Computed values

Compound & Space group & Method & Electron-phonon coupling λ in r2SCAN \\
\hline
rhombohedral CaTaN$_2$ & R-3m, no. 166 & linear response in r2SCAN & 1.22 \\
tetragonal Ti$_3$Si$_2$ & P4/mbm, no. 127 & linear response in r2SCAN & 0.32 \\
hexagonal Ru$_3$Pt & P-6m2, no. 187 & linear response in r2SCAN & 0.41 \\
tetragonal ZrMoN & P4/nmm, no. 129 & linear response in r2SCAN & 0.47 \\
hexagonal Ti$_2$GaN & P6$_3$/mmc, no. 194 & linear response in r2SCAN & 0.30 \\